First-principles data

Task: estimate the r²SCAN+rVV10 result for cubic CuAu₃ (111) with a tetragonal indium (101) overlayer.
Answer: interface separation energy 1.82 J m⁻², smallest cross-interface atomic separation 2.76 Å and contact potential difference (CPD) -1.19 eV